* amorphous InGaZnO₄, Ga atom (neighbours O at 1.85, 1.85 and 1.90 Å; H at 1.60 Å; nearest metal Zn at 3.05 Å; 1.6 Å from the defect) at an O vacancy holding one H (charge +1; as H on metal; the missing O was bonded to 1 Ga and 2 Zn; nearest metals Ga at 1.7 Å, Zn at 2.2 Å, Zn at 2.3 Å, Ga at 3.2 Å and Ga at 3.4 Å): HSE06 on r2SCAN geometries (remark: such values missed their lab check; a learned potential made the glass) NQCC C_Q for Ga-71 -13.1 MHz, EFG tensor asymmetry 0.58
* amorphous Ga₂O₃, Ga atom (bonded to 4 O at 1.85 to 1.88 Å) (the higher in coupling of 2 such), defect-free, quenched sample 4: LAK on r2SCAN geometries (remark: such values missed their lab check; a learned potential made the glass) NQCC C_Q for Ga-71 35.2 MHz
* amorphous multicomponent oxide with In, Ga and Zn cations in a mole ratio of 2:2:1, Ga atom (bonded to 4 O; 2.54 Å from the defect) at interstitial H (charge +1; as a hydroxyl; nearest metals Ga at 2.5 Å, Ga at 2.5 Å, In at 2.6 Å, Ga at 2.7 Å and In at 3.1 Å): HSE06 on r2SCAN geometries (remark: such values missed their lab check; a learned potential made the glass) NQCC C_Q for Ga-71 -12.5 MHz
* amorphous multicomponent oxide with In, Ga and Zn cations in a mole ratio of 1:3:2, Ga atom (bonded to 5 O; 2.65 Å from the defect) at interstitial H (charge -1; as a hydroxyl; nearest metals Zn at 2.2 Å, Ga at 2.5 Å, Ga at 2.7 Å, In at 2.8 Å and Ga at 3.0 Å): r2SCAN (remark: such values missed their lab check; a learned potential made the glass; it may ionize in a larger cell; metals trap two of the electrons, and in HSE06 such forms are almost never as stable as charge +1; includes a lasting rearrangement of the glass) NQCC C_Q for Ga-71 22.7 MHz, EFG tensor asymmetry 0.62
* amorphous multicomponent oxide with In, Ga and Zn cations in a mole ratio of 2:1:1, Ga atom (bonded to 4 O at 1.84 to 1.91 Å), defect-free, quenched sample 4: HSE06 on r2SCAN geometries (remark: such values missed their lab check; a learned potential made the glass) NQCC C_Q for Ga-71 12.6 MHz
* amorphous Ga-Zn-O with Ga:Zn = 2:1, Ga atom (bonded to 4 O; 3.76 Å from the defect) at an O vacancy holding one H (charge -1; as H on metal; the missing O was bonded to 2 Ga and 1 Zn; nearest metals Ga at 1.3 Å, Ga at 2.0 Å, Zn at 2.1 Å, Ga at 3.1 Å and Ga at 3.3 Å): r2SCAN (remark: such values missed their lab check; a learned potential made the glass; metals trap two of the electrons, and in HSE06 such forms are almost never as stable as charge +1) NQCC C_Q for Ga-71 21.8 MHz, EFG tensor asymmetry 0.85
* amorphous In-Ga oxide (In:Ga = 1:2), Ga atom (bonded to 4 O; 2.29 Å from the defect) at interstitial H (charge +1; as a hydroxyl; nearest metals Ga at 2.3 Å, In at 2.5 Å, Ga at 2.7 Å, Ga at 2.8 Å and In at 3.1 Å): LAK on r2SCAN geometries (remark: such values missed their lab check; a learned potential made the glass) NQCC C_Q for Ga-71 -9.2 MHz